Simulation summary

a 5-atom Sb cluster on TiN(111) terminated by a complete F layer at the positions of the next N layer (lowest form found, unreacted with the surface) was studied in DFT (PBEsol) (remark: the same calculation in r2SCAN+rVV10 missed its lab check; rests on an intact structure that is metastable against reacting with the surface; an idealized termination), where its binding energy per atom against isolated adatoms (positive if bound) equals 2.46 eV and its energy to detach one atom as an isolated adatom equals 1.80 eV.
a 5-atom Co cluster on bare IrO2(110) (lowest form found, unreacted with the surface) was studied in RPBE (remark: the same calculation in r2SCAN+rVV10 missed its lab check; may include a change of the surface itself; the thin slab distorts), where its binding energy per atom against isolated adatoms (positive if bound) equals 0.54 eV and its energy to detach one atom as an isolated adatom equals 0.62 eV.